compound	symmetry	system	functional	remark	result
ZnTe	#216	Vac$_\text{Te}$–Vac$_\text{Te}$ center, most favourable atomic arrangement for each defect charge	DFT-r2SCAN	the pair may not be bound; not checked against measurements	relaxation volume of the defect with charge +4, electron chemical potential at the VBM 69.6 Å³; relaxation volume ΔV$_{rel}$ of the +4 charge state, Fermi energy at the conduction band edge 134.3 Å³; min. slope of formation energy vs. (001) biaxial tensile strain across orientational variants of the defect, q = +4, E$_F$ = VBM -200 meV/%; max. slope of formation energy vs. (001) biaxial tensile strain across orientational variants of the defect, q = +4, E$_F$ = VBM -193 meV/%; strain sensitivity of the defect formation energy under [110] uniaxial tensile stress, signed minimum over orientations (q = +4, Fermi level at VBM) -102 meV/%; upper limit over orientations of the formation energy vs. tensile strain slope, uniaxial stress along [110], charge +4, Fermi energy at the valence band edge -89 meV/%
cubic BAs	F-43m	Bi on B's site, in its lowest form at each charge	HSEsol	not checked against measurements	relaxation volume of the defect with charge 0 27.0 Å³; dE_f/dε for biaxial strain in the (001) plane, tension positive, q = 0 -382 meV/%; lowest slope of formation energy vs. tensile strain among defect orientations, uniaxial stress along [110], charge 0 -213 meV/%; strain sensitivity of the defect formation energy under [110] uniaxial tensile stress, signed maximum over orientations (q = 0) -161 meV/%
NiSi$_2$	#225	C$_\text{i}$, energetically preferred site, C with 3 Si and 1 Ni neighbors	DFT-r2SCAN	rough, from a coarse k-mesh	trace of the relaxation volume tensor 11.0 Å³
bromellite (BeO)	-	Li$_\text{Be}$–F$_\text{O}$ center, most favourable atomic arrangement for each defect charge	DD-r2SCAN	not checked against measurements	relaxation volume of the defect with charge +1, electron chemical potential at the VBM 6.5 Å³; relaxation volume ΔV$_{rel}$ of the +1 charge state, Fermi energy at the conduction band edge 14.7 Å³; sensitivity of the defect formation energy to biaxial tensile strain in the (001) plane, charge state +1, electron chemical potential at the VBM -155 meV/%; strain sensitivity of the defect formation energy under [100] uniaxial tensile stress, signed minimum over orientations (q = +1, Fermi level at VBM) -64 meV/%; upper limit over orientations of the formation energy vs. tensile strain slope, uniaxial stress along [100], charge +1, Fermi energy at the valence band edge -56 meV/%